formula, space group, system, functional, remark, result, measured
Ti-Co-Al compound Ti₂CoAl₃, P4̄m2, -, DFT (r2SCAN), -, formation energy from the elements -0.47 eV/atom, -
Mn₂SnN₃ (manganese tin nitride), Cmc2₁, -, DFT (r2SCAN), -, calculated density 5.74 g/cc; E_hull (compound itself excluded from the hull) 189 meV/atom; cohesive energy (E_coh) 4.22 eV/atom, -
KNbTeO₆, P4₁, -, hybrid DFT (HSE06), -, calculated Eg^dir 3.79 eV, -
KZr₂Se₃S, Cmcm, -, r2SCAN+rVV10, with most of the surface rearranged, average surface energy of the equilibrium crystal shape 0.42 J/m^2; area fraction of the dominant facet family in the Wulff shape 30 %; equilibrium crystal shape (ECS) flatness 1.39; degree of elongation of the equilibrium particle shape 1.2; sphericity Ψ of the equilibrium particle shape 0.90; formation energy of a 5 nm nanoparticle -1.499 eV/atom, -
Hf-Zn compound HfZn, Cmcm, (1 5 0) slab, DFT-PBEsol, -, E_surf 1.96 J/m^2, -
Cs3TaTe4, Pnma, (021) surface, r2SCAN+rVV10, -, E_surf 0.26 J/m^2, -
MgMn4N5, I4/m, "(001) surface, slab: large", RPBE, -, energy of hydrogen adsorption with the revised Perdew–Burke–Ernzerhof (RPBE) functional -0.20 eV, -
Ca₂PbZrO₆ (calcium lead zirconium oxide), R3̄, (011̄8) slab, DFT (r2SCAN), -, E_surf 1.02 J/m^2, -
InTiTaO₆ (indium titanium tantalum oxide), P312, -, DFT (r2SCAN), -, net magnetic moment μ 0.00 μB per atom, -
K3Si2C12, P-3m1, -, DFT (r2SCAN), -, formation energy from the elements -0.03 eV/atom, -
MgZnSnO₄ (magnesium zinc tin oxide), P4₁22, -, DFT (r2SCAN), -, shear modulus μ 75 GPa; E-modulus 194 GPa, -
RaTcO3, P63/mmc, -, DFT (r2SCAN), -, formation energy from the elements -2.34 eV/atom, -
VO (vanadium oxide), C2/m, -, r2SCAN+U, -, net magnetic moment μ 0.00 μB per atom, -
RbKCuP (rubidium potassium copper phosphide), P2₁/m, -, r2SCAN+rVV10, -, atomic volume 26.9 A^3/atom, -
Cu₅Mo₄O₁₂ (copper molybdenum oxide), C2/m, (1 1 1̄) slab, DFT (r2SCAN), -, work function Φ 4.72 eV, -
Li₃TlGa₂O₆ (lithium thallium gallium oxide), Cmc2₁, -, r2SCAN+rVV10, -, shear modulus μ 38 GPa; E-modulus 101 GPa, -
CsGdO₂ (cesium gadolinium oxide), R3̄m, -, hybrid DFT (HSE06), -, calculated Eg^dir 4.03 eV; calculated electronic band gap Eg with SOC included 3.93 eV; calculated density 6.99 g/cc; E_hull (compound itself excluded from the hull) -27 meV/atom, -
Rh₅IrSe₈ (rhodium iridium selenide), P2/m, -, DFT (r2SCAN), -, atomic volume 18.6 A^3/atom, -
GdGe₃₉PSe₃₂S₇, P1, -, DFT (r2SCAN), the magnetic order is undecided, net magnetic moment μ 0.09 μB per atom, -
Cu-Au-Al compound CuAuAl, I4mm, -, DFT (LDA), -, atomic volume 13.8 A^3/atom, -
Y₂Ge₃Te₆, C2/m, -, DD-r2SCANH with spin-orbit coupling, -, excess of the smallest direct bandgap over the fundamental bandgap at the DD-r2SCANH level 0.00 eV, -
YZr₁₅O₁₂N₁₃, R3, (404̄1) slab, DFT (r2SCAN), -, E_surf 1.23 J/m^2, -
6H-SiC, P63mc, (11-20) surface, r2SCAN+rVV10, -, E_surf 3.32 J/m^2, SiC (phase not stated): mean surface energy 2.8 J/m² (ceramic)
Sr₅Cu₁₂GeSi₆Se₂₄, C2, -, r2SCANh, -, formation energy from the elements -0.80 eV/atom, -